Simulation summary

With PBE0, we obtain for beta-AlF6K3 [I4/m, no. 87] a calculated least direct gap of 9.46 eV.